Calculated properties

At the DFT (r2SCAN) level, NaPtPS2O2 (Ima2) (remark: doubtful: the cell and its end members may not have kept one structure) shows an E_mix (ref. NaPtPS4 and NaPtPO4, both I4/mcm) of 27.13 meV per atom.